{"compound": "LaGd2Al3F18", "space_group": "Immm", "method": "r2SCAN", "magnetic moment [μB per atom]": 0.58}
{"compound": "K2Li2SSe", "space_group": "P4mm", "system": "neutral K-site vacancy (V_K) (14-fold site), 24-atom supercell", "method": "AM05", "remark": "doubtful", "net spin magnetisation per cell [Bohr magnetons]": 0.369, "largest atomic spin magnetic moment [Bohr magnetons]": 0.069}